## wurtzite AlN with Zn on 25% of the cation sites and Sn on 25% of the cation sites, stress-free, one quasi-random Al24Zn12Sn12N48 cell
LDA results
remark: the same calculation in r2SCAN+rVV10 missed its lab check
electromechanical coupling kt²: 5.4 %

## CoSi₂(111) without adsorbates, its outer trilayer consisting of one Co plane between two Si planes, surface Si atom (bonded to 3 Co and 2 Si, and to O of the adsorbate; level with the adsorbate-free surface's top heavy atom) beside intact adsorbed CO2, surface coverage 0.91 nm⁻²
r²SCAN on r²SCAN+rVV10 geometries results
Bader charge of Si (ground state): 1.12 e
Bader charge of Si (with the core hole, counting its charge): 0.30 e

## ferroelectric Pca2_1 Hf₀.₅Zr₀.₅O₂(001) film sandwiched between Mo(110) electrodes under short-circuit conditions, 8 cation layers thick, ordered alloy, bcc Mo strained to match the film, abrupt single-domain model, polarization referenced to cubic fluorite, top interface with all outermost cations replaced by La and 1/2 O removed per outermost cation, polarization pointing away from that interface
r²SCAN+rVV10 results
remark: not checked against measurements
out-of-plane polarization in the film's middle as a share of the bulk's: 88 %

## α-cristobalite SiO₂(101) with 4.9 Q3 silanols (single Si-OH) per nm², reaction O-MoOCl3* + H2O → O-MoOCl2(OH)* + HCl (co-reactant's ligand exchange; following O-H* + MoOCl4 → O-MoOCl3* + HCl; the grafted Mo is bonded to one O of the surface), 1.63 nm² surface cell
ωB97M-V//r²SCAN+rVV10 results
remark: r2SCAN+rVV10 missed its lab check on barriers
activation barrier (from the adsorbed state): 0.81 eV
transition-state energy (relative to the separated reactants): -0.08 eV
reverse barrier (from the adsorbed products): 0.10 eV
overall barrier (largest rise from any state to a later one, desorption included): 1.17 eV